Measurements on PbSe (Fm-3m) find an electron affinity of 4.2 eV. According to HSE06@PBE, an isolated sheet of orthorhombic PbSe (space group Cmcm, no. 63) (1 layer) has an EA of 3.06 eV.